Simulation summary

HSE06 hybrid DFT predicts that a neutral O vacancy in H6Cu3NiO6Cl2 [R-3m] (36-atom cell, from the pure elements) has a formation energy of 4.49 eV.

DFT (PBEsol) gives a neutral Al-site vacancy in Al<sub>3</sub>CuNiPt<sub>3</sub> [No. 146] (32-atom cell, from the pure elements) a formation energy of 2.86 eV.